Calculated properties

Task: estimate the RPBE result for a single Hf atom adsorbed on Pt(100) (remark: the same calculation in r2SCAN+rVV10 missed its lab check on barriers).
Answer: adatom migration barrier for hopping in the most favorable direction 1.536 eV and surface exchange barrier 0.451 eV

Q: What does r²SCAN give for decohesion at a (111) layer of oxygen atoms substituting for silicon in CoSi2 (space group Fm-3m) (fluorite (C1) structure, 2.05 O atoms/nm², i.e. 1 per 4 primitive cells of the cleavage plane, no net charge in the cell, fracture between atomic planes separated by 1.53 Å, both surfaces terminated by Si) (remark: r2SCAN probably overstates the clean faces' magnetism)?
A: The tensile stress across the cleavage plane when rigidly opened by 0.25 Å is 22.2 GPa, the tensile stress across the cleavage plane when rigidly opened by 0.45 Å is 25.5 GPa, the tensile stress across the cleavage plane when rigidly opened by 0.65 Å is 23.0 GPa, the tensile stress across the cleavage plane when rigidly opened by 0.9 Å is 16.9 GPa, the tensile stress across the cleavage plane when rigidly opened by 1.4 Å is 8.04 GPa and the tensile stress across the cleavage plane when rigidly opened by 2.2 Å is 2.57 GPa.

Task: estimate the ωB97M-V/SMD//B3LYP-D4 with no outer waters result for the [Ce(C6H6O7)(H2O)5]²⁺ complex in water (square antiprismatic, singlet, ligand bound by 1 alcohol O and 2 carboxyl O, protonated at carboxyl O ×2; ligand, in any protonation state: citrate).
Answer: WBI(Ce–O_alcohol) 1.23, lowest Ce–O(carboxyl) Wiberg bond index 0.33, largest Wiberg bond index between Ce and a carboxyl O of the ligand 0.66, smallest WBI between Ce and a coordinated water molecule 0.37 and largest Ce–O(water) Wiberg bond index 0.40

Task: estimate the r2SCAN+rVV10 result for the reaction O-H* + Zr(MeCp)2Me(OMe) → O-Zr(MeCp)2(OMe)* + CH4 (first ligand exchange) on hydroxylated m-ZrO2(-111) slab carrying 4.5 bridging OH groups per square nanometre (lateral cell size 1.33 nm²) (remark: includes a rearrangement of the surface).
Answer: ZPE contribution to the adsorption energy of the intact reactant 0.03 eV

Task: estimate the LAK on r2SCAN geometries result for a Ga atom (bonded to 4 O; 3.75 Å from the defect) at an O vacancy (charge +2; the missing O was bonded to 3 In; nearest metals In at 2.2 Å, In at 2.5 Å, In at 3.1 Å, Ga at 3.5 Å and In at 3.5 Å) in In-Ga-Zn oxide (amorphous, 3:1:1 metal atomic ratio) (remark: such values missed their lab check; a learned potential made the glass).
Answer: ⁷¹Ga quadrupole coupling constant (C_Q) 27.9 MHz

Q: What does PBEsol on r2SCAN geometries give for La on Si's site (3.0 Å into the amorphous SiO2 from the electrode's outer plane; nearest its centre are La at 0.0 Å, O at 2.2 Å and O at 2.4 Å) in a stack of W(110)/a-SiO2/W(110) stack with 1.8 extra O atoms per nm² (remark: atoms' shifts narrowly missed their lab check; one small model of the interface; the stack has a lower, rebuilt form; includes a wider rearrangement of the stack; atoms move off their sites)?
A: The defect-induced initial-state O 1s CLS of a single atom at 2.2 Å from the centre of the defect is -1.31 eV, the defect-induced O 1s XPS binding energy shift in the initial-state approximation for the one atom of the lower-valued of 2 types located 2.4 Å from the center of the defect is -0.76 eV, the defect-induced initial-state O 1s binding-energy shift for one atom 2.4 Å from the defect center (higher-valued of 2 site types at that distance) is -0.03 eV, the defect-induced O 1s BE shift without final-state effects (one atom 2.7 Å from the defect center, 3rd highest signed value of the 3 site types there) is 0.26 eV, the defect-induced O 1s core-level binding energy shift (initial-state approximation, single atom at 2.7 Å from the defect centre, 2nd highest in value of 3 groups there) is 0.39 eV and the change in O 1s binding energy on introducing the defect (initial-state model, single-atom value, highest among 3 kinds of site 2.7 Å from the defect centre) is 0.92 eV.

Q: What does ωB97M-V//r2SCAN+rVV10 give for the reaction Hf* + 4 F* + 2 Al(CH3)3(g) → Hf vacancy + HfF2(CH3)2(g) + 2 AlF(CH3)2(g) at a top Hf atom (originally bonded to 6 F) on HfF4(-111) facet (A = 1.78 nm² per surface cell) (remark: r2SCAN+rVV10 missed its lab check on which materials etch)?
A: The energy change of the overall reaction per etched atom is 3.28 eV.

Task: estimate the LAK on r2SCAN geometries result for an In atom (bonded to 6 O at 2.11 to 2.43 Å) in amorphous In-Zn oxide (In:Zn = 2:1) (defect-free, quenched sample 4) (remark: such values missed their lab check, which had only other elements; a learned potential made the glass).
Answer: ¹¹⁵In quadrupolar coupling constant C_Q 210 MHz

Q: What does PBE0-D3(BJ)/SMD//B3LYP-D4 give for the aqueous cleavage of the Y-O bond of Y(OH)F(H2O)-OY(OH)2(H2O) (a cluster model of Y2O3) by HF2⁻ (3 further explicit waters, etchant at 1 mol/L, a path on which the metal first binds the new group) (remark: this method missed its lab check; the metal has fewer neighbors than in many solids, so may react far more easily than its film; the metal may hold too few waters; ωB97M-V's barriers on metals are below measured ones; forms with a further bridge, which can be much lower, were left out)?
A: The activation free energy at 25 °C (largest rise from the reactants or any earlier minimum) is 49.2 kJ/mol and the log10 of the Eyring rate constant per bond (s⁻¹) at 25 °C and 1 M etchant is 4.2.

Task: estimate the r²SCAN result for polar orthorhombic (Pca21) ZrO2 with Ba on 6.25% of the cation sites and Ta on 12.5% of the cation sites (stress-free, one quasi-random Zr26Ta4Ba2O64 cell) (remark: not checked against measurements).
Answer: bulk modulus K (VRH) 151 GPa and shear modulus G (VRH) 88 GPa

Task: estimate the DD-r2SCAN result for a pair made of an oxygen-site vacancy and an oxygen-site vacancy in HfZrO4 (space group Pc) (O site with Hf×2, Zr×1 at ⟨d⟩ = 2.11 Å plus O site with Hf×2, Zr×2 at ⟨d⟩ = 2.19 Å, spin moment 0 μB at q = +2, 1 μB at q = +1) (remark: a lower electronic state was found; the host also self-traps holes; such barriers missed their lab check, and real ones can be far lower).
Answer: Marcus-theory energy barrier to hole capture, initial charge +1 1.77 eV

Task: estimate the PBEsol ΔSCF on r2SCAN+rVV10 geometries result for a C atom (in C3H9Si; bonded to 3 H and Si; one of 3 alike) of the adsorbed product of the step Ge-H* + SiMe3(NMe2) → Ge-SiMe3* + HNMe2 on hydrogen-terminated germanium (111) with one hydrogen atom on each outermost germanium atom (at a coverage of 0.80/nm²) (remark: not checked against measurements; the product may have lower forms).
Answer: C 1s core-electron binding energy (CEBE) relative to that of C with 3 H and one Si as bonded neighbours in the free Me3SiNMe2 molecule -0.98 eV

Q: What does HISS give for a pair made of a hydrogen interstitial defect and an oxygen-site vacancy in α-quartz SiO2 (overall spin moment 1 μB when the defect charge is 0, 0 μB when it is -1, metastable arrangement when it is 0) (remark: one charge is never the lowest (negative U))?
A: The offset ΔQ of the potential energy curve minima for charge states 0 and -1 is 8.79 amu^½ Å and the largest single-atom relaxation between charge states 0 and -1 is 1.48 Å.

Q: What does HSE06 give for a pair made of scandium incorporated on the aluminum sublattice and lithium incorporated on the aluminum sublattice in w-AlN (charge -1, spin 1/2, about Cs symmetry, nucleus: Al with 4 N at 1.88 to 1.91 Å, 2.92 Å from the atom with the most spin)?
A: The quadrupole coupling constant C_Q(²⁷Al) is 1.86 MHz, the quadrupole asymmetry parameter is 0.83, the ∫(ρ↑ − ρ↓) dV over the atom's Voronoi cell is -0.002 electrons, the s-orbital spin population in the atom's PAW sphere is 0.001 electrons and the p-projected spin magnetization within the atom's PAW sphere is -0.001 electrons.

Task: estimate the DD-r2SCAN result for a pair made of tungsten incorporated on the hafnium sublattice and silicon incorporated on the hafnium sublattice in monoclinic HfO2 (space group P21/c) (overall spin moment 1 μB when the defect charge is +1, 2 μB when it is 0, metastable arrangement when it is 0).
Answer: offset ΔQ of the potential energy curve minima for charge states +1 and 0 1.81 amu^½ Å and largest single-atom relaxation between charge states +1 and 0 0.16 Å

Q: What does r²SCAN give for an In atom (bonded to 5 O and 1 H; to 6 O without the defect; 2.06 Å from the defect) at an O vacancy holding two H (charge +2; as one H on metal and a hydroxyl; the missing O was bonded to 3 In and 1 Zn; nearest metals In at 2.1 Å, In at 2.3 Å, Zn at 2.3 Å, In at 2.6 Å and Ga at 3.3 Å) in In-Ga-Zn oxide (amorphous, 4:1:1 metal atomic ratio) (remark: such values missed their lab check, which had only other elements; a learned potential made the glass)?
A: The ¹¹⁵In quadrupolar coupling constant C_Q is 140 MHz and the η (EFG) is 0.26.

Q: What does harmonic transition-state theory on RPBE//rev-vdW-DF2 give for (CH3)2NNH2* → CH3N(CH2)NH2* + H* on Ru(0001) precovered with 2.9 PF3/nm² (lateral cell area: 1.02 nm²) (remark: may be too fast, as any rise to the separated fragments isn't counted)?
A: The log10 of the rate constant of the forward reaction in s⁻¹ at 200 °C is 5.0, the log10 of the rate constant of the forward reaction in s⁻¹ at 300 °C is 6.4 and the log10 of the rate constant of the forward reaction in s⁻¹ at 400 °C is 7.3.

Task: estimate the PBEsol result for Cu substituting for W at a ⟨100⟩ edge dislocation in W (space group Im-3m) (Burgers vector b = ⟨100⟩, ξ = ⟨011⟩, glide on (011), linear defect density of 1 per 8.9 Å).
Answer: distance between Cu and its closest neighboring atom at the core 2.50 Å, Loewdin partial charge of the copper atom at the dislocation core 0.66 e, lowest-energy site to core center distance 1.7 Å and excess Voronoi cell volume at its preferred segregation site in the solute-free core -5.7 %

Task: estimate the binary-encounter-Bethe (BEB) theory on Hartree-Fock orbitals with an ωB97M-V threshold result for gaseous AlCl(AsH3) (name: (arsine)chloroaluminium) (remark: this method missed its lab check).
Answer: maximum total electron-impact ionization cross section 12.1 Å²

Task: estimate the ωB97M-V/SMD//B3LYP-D4 result for the aqueous reaction HF + SiF(OH)(GeH3)2 → SiF2(OH)(GeH3) + GeH4 (undissociated molecules at 1 mol/L in pure water, no explicit solvent) (remark: checked against only a few measurements; the continuum hydrates HF too weakly).
Answer: change in Gibbs energy on reaction at 25 °C -142.8 kJ/mol and ΔE_rxn (electronic) -135.1 kJ/mol

Task: estimate the ωB97M-V result for the gas-phase reaction Bi(iPr)3 → BiH(iPr)2 + propene.
Answer: magnitude of the imaginary frequency at the transition state 1047 cm⁻¹, TS C-H bond distance (cleaving bond) 1.364 Å, TS Bi-C bond distance (cleaving bond) 2.932 Å and Bi···H separation in the TS structure for the nascent bond 2.043 Å

Task: estimate the optB88-vdW//rev-vdW-DF2 result for MoO2I2* + Si* → MoO2I* + SiI* over Mo(110) at an Si precoverage of 10.7 per nm² (lateral cell area: 1.12 nm²) (remark: the same calculation in rev-vdW-DF2 missed its lab check on clean surfaces' barriers; a lower path, on which other bonds change too, may exist; only an estimate, as no saddle converged; a reactant or product has no intact minimum; further bonds break past the saddle).
Answer: transition-state energy relative to that on the clean surface, both referenced to the gas phase 2.77 eV

Q: What does LAK on r2SCAN geometries give for a Ga atom (bonded to 4 O at 1.77 to 1.87 Å) in amorphous form of Ga2O3 (quenched structure 8, no defects) (remark: such values missed their lab check; a learned potential made the glass)?
A: The ⁷¹Ga quadrupole coupling constant (C_Q) is 22.1 MHz.

Task: estimate the TASK on r2SCAN geometries result for heavily selenium-doped β-Ga2O3 (C2/m) with dopants occupying 4.17% of the gallium sites (1.6×10²¹ atoms/cm³) (ordered array of neutral impurities, 4 nearest-neighbor O, pure host's r2SCAN lattice, local symmetry C_s, spin-orbit coupling neglected) (remark: not checked against measurements; another form is close in energy, and other methods may prefer it; other states lie between the host-like edges).
Answer: calculated ΔE_g on doping (host-like band edges) 0.244 eV